Calculated properties

According to HSE06, tetragonal MgAg2GeSe4 (I-4, tetragonal) (uniaxial strain ε = -0.8% along [100]) has a lowest optical phonon at the zone centre (negative if imaginary) of 27.09 cm⁻¹.
At the HSE06 level, hexagonal SrPt3Ga2 (P6/mmm, hexagonal) shows a volume of 18.4 Å³ per atom.